DFT (PBEsol) predicts that silicon carbide in #216 (strained along the (110) plane normal, no lateral cell relaxation) has a true tensile stress (at 1.2% tensile strain) of 5.90 GPa, a true tensile stress (at 3% tensile strain) of 13.9 GPa, a true tensile stress (at 6% tensile strain) of 25.6 GPa, a true tensile stress (at 9% tensile strain) of 35.0 GPa, a true tensile stress (at 12% tensile strain) of 42.4 GPa and a true tensile stress (at 15% tensile strain) of 48.0 GPa.